First-principles data

According to DFT-r2SCAN, an O atom (bonded to 1 In and 3 Zn; 3.66 Å from the defect) at an O vacancy holding one H (charge -1; as H on metal; the missing O was bonded to 1 In, 1 Ga and 1 Zn; nearest metals Zn at 1.5 Å, Ga at 1.9 Å, In at 2.2 Å, Zn at 2.7 Å and In at 3.1 Å) in amorphous InGaZnO4 of low density (5.24 g/cm³) (remark: not checked against measurements; a learned potential made the glass; metals trap two of the electrons, and in HSE06 such forms are almost never as stable as charge +1; without the cell's charged background, about 0.2 eV higher per unit of positive charge; with the core hole its sign may differ) has an initial-state O 1s binding-energy shift (relative to its element's mean in the defect-free film) of 0.23 eV and an initial-state O 1s binding-energy shift (relative to the same atom without the defect) of -0.03 eV.